Calculated properties

Within PBE0-D3(BJ)//ωB97X-D3(BJ), the gas-phase ion-pair formation e⁻ + SnOBr → SnBr⁺ + O⁻ + e⁻ (remark: not checked against measurements) is found to have an E$_{th}$ (thermochemical, 0 K) of 9.08 eV. the gas-phase dissociative electron attachment e⁻ + RuCp(allyl) → RuCp⁻ + allyl was studied in PBE0-D3(BJ)//ωB97X-D3(BJ) (remark: not checked against measurements; a ground state's spin is unsure), where its E$_{th}$ (thermochemical, 0 K) equals 3.25 eV. Within ωB97M-V//ωB97X-D3(BJ), the gas-phase dissociative ionization e⁻ + AlMe(OSiMe3) → Al(OSiMe3) + CH3⁺ + 2 e⁻ (remark: not checked against measurements) is found to have an E$_{th}$ (thermochemical, 0 K) of 10.98 eV. the electron-induced cleavage of a free Ru(C$_{6}$H$_{6}$)$_{2}$ molecule into neutral Ru(C$_{6}$H$_{6}$), the C$_{6}$H$_{6}$⁺ fragment ion and 2 outgoing electrons was studied in ωB97M-V//ωB97X-D3(BJ) (remark: not checked against measurements), where its E$_{th}$ (thermochemical, 0 K) equals 10.94 eV. the gas-phase electron-impact dissociative ionization Mn(allyl) + e⁻ → allyl⁺ + Mn + 2e⁻ was studied in PBE0-D3(BJ)//ωB97X-D3(BJ) (remark: not checked against measurements), where its E$_{th}$ (thermochemical, 0 K) equals 9.47 eV. the gas-phase dissociative ionization e⁻ + Ga(CH2tBu)Cl2 → GaCl2 + CH2tBu⁺ (rearranged) + 2 e⁻ was studied in B2GP-PLYP-D3(BJ)//ωB97X-D3(BJ) (remark: not checked against measurements), where its E$_{th}$ (thermochemical, 0 K) equals 9.62 eV. Within ωB97M-V//ωB97X-D3(BJ), the gas-phase ion-pair formation e⁻ + TeCl(NEtMe) → TeCl⁻ + NEtMe⁺ (rearranged) + e⁻ (remark: not checked against measurements) is found to have an E$_{th}$ (thermochemical, 0 K) of 4.79 eV. Within CCSD(T)//ωB97X-D3(BJ), the formation of LiF⁻ and neutral LiF by DEA to gaseous [LiF]2 (remark: not checked against measurements) is found to have an E$_{th}$ (thermochemical, 0 K) of 2.24 eV. Within PBE0-D3(BJ)//ωB97X-D3(BJ), the gas-phase dissociative electron attachment e⁻ + SF3Br → SF3⁻ + Br (remark: not checked against measurements) is found to have an E$_{th}$ (thermochemical, 0 K) of -0.98 eV. Within PBE0-D3(BJ)//ωB97X-D3(BJ), the gas-phase dissociative electron attachment e⁻ + YOCl → YCl⁻ + O (remark: not checked against measurements) is found to have an E$_{th}$ (thermochemical, 0 K) of 5.89 eV. Within PBE0-D3(BJ)//ωB97X-D3(BJ), the gas-phase dissociative ionization e⁻ + HNSi → SiN + H⁺ + 2 e⁻ (parent molecule: iminosilylene) (remark: not checked against measurements) is found to have an E$_{th}$ (thermochemical, 0 K) of 18.96 eV. Within PBE0-D3(BJ)//ωB97X-D3(BJ), the electron-induced cleavage of a free C$_{2}$HCl$_{3}$ molecule into neutral CCl$_{2}$, the CHCl⁺ fragment ion and 2 outgoing electrons (parent molecule: trichloroethylene) is found to have an E$_{th}$ (thermochemical, 0 K) of 15.00 eV.